First-principles data

| Compound | Case | measured | Theory | Remark | Result |
|---|---|---|---|---|---|
| β-Al0.5In0.5GaO3/β-Al1.5In0.5O3 on β-Al1.5In0.5O3(−201) | - | - | a dielectric-dependent hybrid + spin-orbit coupling | - | electron barrier from the first layer into the second 0.874 eV; theoretical first layer's gap 4.788 eV; theoretical second layer's gap 6.111 eV |
| film of Ti₂AlN(0001) on bcc W(111) | - | - | r2SCAN+rVV10 | - | work of separation 4.61 J/m²; shortest distance across 2.48 Å; contact potential 0.62 eV |
| CaGe₂O₅(010) contacted by TiIr₃(100) | - | - | r2SCAN+rVV10 with HSE06 band edges | this method failed a lab check: a barrier's change between two metals on one substrate | electron barrier 0.87 eV; hole barrier 3.80 eV |
| film of Ca₂V₂O₇(101) on hexagonal CuI(112̄0) | - | - | r2SCAN+rVV10 | - | work of separation 0.43 J/m²; shortest distance across 1.97 Å; interface dipole -0.66 eV |
| C₄₉-TiSi₂ deposited on GaSb(110) | - | - | r2SCAN with HSE06 band edges | this method failed a lab check: a barrier's change between two contacts on one III–V crystal; this method failed a lab check: a barrier's change between two nitrides or other such compounds on Si or Ge | electron barrier 0.22 eV; hole barrier 0.32 eV |
| largely disordered Sr₃Pt/a-HfO₂ stack, interfacial oxygen 2 nm⁻² | - | - | r2SCAN | a learned potential made the glass; this method failed its lab check | effective work function 3.333 eV |
| W deposited on InGaAs₂(001) | - | - | r2SCAN | - | interface energy 1.88 J/m² |
| Pbam PbZrO3(011) on P-3m1 CaMg2As2(0001) | - | - | r2SCAN+rVV10 | - | work of separation 1.14 J/m²; shortest distance across 1.89 Å; interface dipole 0.44 eV |
| Ge in place of Ga at the interface of ErAs(001) on GaAs(001), ending in As | 0.78×10¹⁴ per cm² | - | r2SCAN | the reference site may not be converged; an idealized interface; this method failed its lab check on Si and Ge | segregation energy (from the interior of GaAs) -0.73 eV |
| Al₄C₃(0001) covered by BaSnO₃(100) | - | - | r2SCAN+rVV10 with HSE06 band edges | - | valence offset (film less substrate) -2.70 eV; conduction offset (film less substrate) -2.26 eV |
| crystalline Zr₃HfN₄/a-ZrO₂ stack, interfacial oxygen 4.5 nm⁻² | - | - | r2SCAN with HSE06 band edges | a learned potential made the glass; doubtful | hole barrier 3.897 eV |
| In segregated at the SiO₂/Si(110) interface on the Si site, graded interface model | 1.59×10¹⁴ per cm² | - | HSE06 | includes band bending; an idealized interface; this method failed its lab check | potential step from the dopant (rise of SiO2's bands against Si's) 0.13 eV |
| Pm-3m YPt3(110) on Ia-3 Sc2O3(110) | - | - | r2SCAN+rVV10 | this method failed a lab check: work of separation | work of separation 1.57 J/m² |
| PdSi/a-HfO₂ stack | - | - | r2SCAN | a learned potential made the glass | work function of the parted electrode 4.816 eV; unrelaxed work of separation 1.445 J/m² |
| film of Pd₅B₂(100) on LaTaO₄(001) | - | - | r2SCAN+rVV10 | - | shortest distance across 2.09 Å; interface dipole 0.95 eV |
| InSb(110) covered by CdTe(110) | - | the interface of InSb with CdTe: valence band offset 0.87 eV (InSb's edge is the higher) | r2SCAN+rVV10 | - | valence offset (film less substrate) -0.65 eV |